Computed values

CsSO2F (space group P21/m); an optimally tuned hybrid (PBE-based); tuned short-range Hartree–Fock exchange fraction: 48.2 %; position variance ⟨r²⟩ − ⟨r⟩² of the tuning Wannier function: 3.06 Å²
Zn2GeS4 (space group I-4); an optimally tuned hybrid (PBE-based); tuned short-range Hartree–Fock exchange fraction: 28.5 %; position variance ⟨r²⟩ − ⟨r⟩² of the tuning Wannier function: 2.00 Å²